First-principles data

With DD-PBE0 on HSE06 geometries, we obtain for Sr on Hf's site next to W on Hf's site in monoclinic HfO2 (P21/c) (charge +1, spin 1/2, about C1 symmetry, nucleus: Hf with 7 O at 2.01 to 2.49 Å, 2.03 Å from the atom with the most spin) (remark: this charge is never the stable one) an integrated spin magnetization in the atom's Voronoi volume of -0.015 electrons.